Computed values

We ran LAK on r2SCAN geometries on an O atom (bonded to 3 Ga; 2.92 Å from the defect) at interstitial H (charge -1; as a hydroxyl; nearest metals Ga at 2.5 Å, Zn at 2.5 Å, Ga at 2.6 Å, In at 3.0 Å and Zn at 3.4 Å) in amorphous oxide with a metal composition of In:Ga:Zn = 1:3:2 (remark: such values missed their lab check; a learned potential made the glass; metals trap two of the electrons, and in HSE06 such forms are almost never as stable as charge +1) and found that its quadrupole coupling C_Q of ¹⁷O is 5.04 MHz. We ran PBE0-D3(BJ) on r2SCAN+rVV10 geometries on the reaction Si-O + HF → Si-F + H-O of one molecule with one Si-O bond in non-crystalline Zn₂SiO₄ (at a representative 1.63 Å Si–O bond, with the attacked Si coordinated by 4 O, and the leaving O by 1 Si and 2 Zn at 122° and 129° to that bond) (remark: a learned potential made the glass; a higher saddle may lie on the way) and found that its computed gap of the cell at Γ (at the transition state) is 4.79 eV.